DFT results

TaAgGa (P4/nmm), cell parameters taken from VAgGa
functional: r2SCAN meta-GGA
calculated band gap: 0.00 eV

Ca4Zn3HgAs4 (P1)
functional: HISS
calculated band gap: 1.05 eV